When a N vacancy neighboring a Zr dopant on an Al site in w-aluminium nitride (lowest-energy structure taken separately for each charge) is calculated with DFT-HSE06 (remark: not checked against measurements), the minimum principal component of the elastic dipole tensor, charge state -1, Fermi level at the valence band maximum (positive for expansion) is 2.3 eV, the P2 (principal elastic dipole components ordered P1 ≤ P2 ≤ P3, positive = expansive), q = -1, EF = E_VBM is 12.0 eV and the highest principal component of the elastic dipole tensor, P_max (charge state -1, Fermi level at the valence band maximum, positive for expansion of the host) is 16.3 eV.
We ran rev-vdW-DF2//r²SCAN+rVV10 on the reaction 1/2 Cl2(g) → Cl(surface) on initially clean Mo(110) after adsorption of 3.6 Cl atoms per nm² (simulation cell with a 0.84 nm² cross-section parallel to the surface) (remark: r2SCAN+rVV10 missed its lab check) and found that its average reaction energy from zero to this coverage is -3.03 eV and its average ΔE of reaction over the coverage range from 1.2 per nm² to the present coverage is -3.04 eV.
We ran DFT (LDA) on Ce-doped polar orthorhombic Hf0.25Zr0.75O2 (Pca2₁) with Ce on 3.12% of cation sites (σ = 0, single SQS configuration, Zr24Hf7CeO64) (remark: not checked against measurements) and found that its ⟨ε∞⟩ is 5.51.
When an α-In2Se3-structured Ga2Se3 single layer (in a form with sixfold metals and the middle anion centred (AbCaB), on the polar form's lattice) is calculated with HSE06 on r²SCAN+rVV10 geometries (remark: not checked against measurements), the E − E_polar is 515.83 meV per 5-atom cell.
We ran ωB97M-V//ωB97X-D3(BJ) on the dissociation of InBr2I⁻ into InBr2⁻ and I in the gas phase (remark: not checked against measurements) and found that its ΔE_diss(0 K) is 1.66 eV.
We ran DFT-r2SCAN on an In atom (bonded to 5 O at 2.06 to 2.43 Å) in amorphous In-Ga-O with In:Ga = 1:1 (pristine, quenched model 4) (remark: such values missed their lab check, which had only other elements; a learned potential made the glass) and found that its C_Q(¹¹⁵In) is -166 MHz and its ηQ is 0.72.
When dissolved Mo in W (Im-3m) is calculated with RPBE on r²SCAN geometries (remark: the same calculation in r2SCAN missed its lab check on differences between solutes), the equilibrium activation energy for diffusion by the vacancy mechanism, relative to its most stable site is 4.88 eV.
When a Si vacancy in hafnon (hafnium orthosilicate) (total magnetic moment 2 μB for q = -2 and 1 μB for q = -3) is calculated with r²SCAN + one-dimensional multiphonon theory with HSE06 coupling (remark: one charge is never the lowest (negative U); the spin is unsure; the carrier changes its orbital on the way; from an extrapolated curve; other routes probably dominate; such values missed their lab check badly, and real capture can be far faster), the hole-capture cross section of the -3 charge state at 300 K, direct multiphonon process is 3.1e-16 cm².
When the (0001) I2 intrinsic stacking fault in indium(III) nitride (P6_3mc, No. 186) (ε∥ = −2% (biaxial, in-plane, tension positive), repeat distance 52 Å) is calculated with TASK on r²SCAN geometries (remark: not checked against measurements), the calculated band-gap shrinkage is 0.056 eV, the ΔEv relative to the perfect crystal is 0.030 eV and the E_CBM − E_CBM(perfect crystal) is -0.026 eV.
We ran r²SCAN+rVV10 on imidazole adsorbed on bare Cu(111) (undissociated, 1.14 molecules/nm²) (remark: this method missed its lab check) and found that its adsorption energy (negative if bound) is -1.03 eV.
We ran rev-vdW-DF2 on an ordered monolayer of the thiol C4H10S (R-SH → RS* + ½ H2, R = butyl) on bare Ir(111) surface (surface density 5.24 molecules per nm², 1 in each cell) (remark: this kind of calculation missed its lab check; such changes were mostly too negative) and found that its work function difference (coated minus uncoated) is -2.33 eV.
When Au on Si's site next to interstitial F in diamond cubic Si (Fd-3m) (charge 0, C1 symmetry, local vibrational mode: the only one found about its light atoms, mainly a stretch of Si-F) is calculated with HSE06 at r²SCAN's lattice (remark: the ground state's spin is unsure; further local modes may be missing), the harmonic frequency calculated in the 64-atom host supercell with one k-point is 828 1/cm.
We ran ωB97X-D3(BJ) on gaseous Si(vinyl)⁺ (singlet, cation of: vinylsilicon) and found that its ZPE is 1.120 eV, its lowest harmonic vibrational frequency is 294 1/cm and its largest harmonic wavenumber is 3279 1/cm.
We ran RPBE//PBE0-D3(BJ) on the gas-phase reaction Al(CH3CH(CH3)O)(CH3)2 → Al(CH3)3 + CH3CHO (remark: the same calculation in ωB97M-V missed its lab check on main-group barriers) and found that its transition-state enthalpy relative to reactants at 298 K, one step is 141.3 kJ/mol.
We ran DFT-r2SCAN on BN (F-43m) (in shear on (111) along [1-10], other stresses relaxed) and found that its separation of the boron–nitrogen neighbours most extended by the load when sheared to 17.5% strain is 1.598 Å, its separation of the boron–nitrogen neighbours most extended by the load when sheared to 21% strain is 1.615 Å, its separation of the boron–nitrogen neighbours most extended by the load when sheared to 24.5% strain is 1.635 Å, its separation of the boron–nitrogen neighbours most extended by the load when sheared to 28% strain is 1.660 Å, its separation of the boron–nitrogen neighbours most extended by the load when sheared to 28.9% strain is 1.691 Å and its separation of the boron–nitrogen neighbours most extended by the load when sheared to 29.3% strain is 1.709 Å.
We ran B2GP-PLYP-D3(BJ)//ωB97X-D3(BJ) on the gas-phase ion-pair formation e⁻ + SbH2(NHMe) → SbH2⁻ + NHMe⁺ (rearranged) + e⁻ (remark: not checked against measurements) and found that its thermochemical threshold Eth(0 K) is 7.01 eV.